Computed values

| Formula | Space group | System | Theory | Density of states N(E) averaged over approximately EF ± 0.2 eV [states/eV per atom] |
|---|---|---|---|---|
| PdNi2Si2 | I4/mmm | at 2 GPa | r2SCAN | 0.579 |